r²SCAN run on YPd4Zn8 in C2/m, Cd substituting for Zn (12-fold site), 1 in 16 finished: density of states within about 0.4 eV of the Fermi level = 0.421 states/eV per atom
r2SCAN+D3(BJ)-ATM run on BaNb5O8 in P4/m, neutral Ar interstitial, 28-atom cell, from the pure elements (remark: doubtful: it includes the strain energy of another functional's geometry) finished: defect formation energy = 6.90 eV
HSE run on La5NiTe2 in Pbam, orthorhombic, (0 1 0) surface plane, 6.3 Å thick layer (remark: doubtful: it includes the strain energy of another functional's geometry) finished: surface energy = 0.71 J/m²
r²SCAN run on Ba2RuIrGa6 in Fm-3m, cubic, Au on the Ru site, 1-in-4 replacement finished: density of states within about 0.4 eV of the Fermi level = 0.350 states/eV per atom